Crystal, Method, Nearest Rh neighbor distance at the minimum-energy binding site [angstrom], had at the global-minimum site (zero at the clean surface's outermost atom) [angstrom], q_Bader at the most stable adsorption site [e], "Adatom local spin magnetic moment, magnitude, by Hirshfeld analysis at the energetically most favourable site [Bohr magnetons]", E(hcp) − E(fcc) [eV]
a single Mn adatom on Rh(111), PBEsol, 2.44, 1.87, 0.63, 4.16, -0.055